DFT results

Q: What does DFT (r2SCAN) give for ordered Sc₀.₅In₀.₅N (P4/mmm)?
A: The formation energy per atom is -1.02 eV/atom.

Task: estimate the DFT (PBEsol) result for NaAuBr₂ (R3̄m).
Answer: formation energy per atom -0.72 eV/atom

Task: estimate the optB88-vdW result for ZrAg (P4/mmm) (remark: doubtful: it includes the strain energy of another functional's geometry).
Answer: formation energy per atom -0.05 eV/atom

Task: estimate the DFT (PBE) result for MoWO₅ (I4mm).
Answer: formation energy per atom -1.89 eV/atom

Task: estimate the PET-OMat-S (machine-learned potential) result for ordered NaCl₀.₈Br₀.₂ (R3̄m).
Answer: formation energy per atom -1.90 eV/atom

Q: What does r2SCAN+rVV10 give for SnCuO2 (P4mm) (remark: doubtful: it includes the strain energy of another functional's geometry)?
A: The formation energy per atom is -0.98 eV/atom.

Q: What does DFT (PBE) give for VNbO₄ (Imm2)?
A: The formation energy per atom is -2.49 eV/atom.

Q: What does DFT (PBE) give for ordered Hg₀.₅Zn₀.₅O (P3m1)?
A: The formation energy per atom is -0.76 eV/atom.

Task: estimate the MACE-MPA-0 (machine-learned potential) result for PbRuO₃ (Imma).
Answer: formation energy per atom -1.09 eV/atom

Q: What does DFT (PBEsol) give for NaAuRe₂O₈ (I4̄)?
A: The formation energy per atom is -1.42 eV/atom.

Q: What does DFT (r2SCAN) give for AlCu (R-3m)?
A: The formation energy per atom is -0.12 eV/atom.
Experiment gives AlCu (η2, C2/m) a formation enthalpy of -39.9 kJ/mol.

Task: estimate the DFT (r2SCAN) result for calcium-ferrite-type CaCo₂O₄.
Answer: formation energy per atom -1.94 eV/atom